Calculated properties

Calculations on La on the Hf site in t-hafnia with DD-RSH-CAM (remark: less sure for a partly filled d or f shell; this method missed its lab check) yield a transition level above valence band (-1/-2) of 6.53 eV and a transition level below conduction band (-1/-2) of 0.79 eV.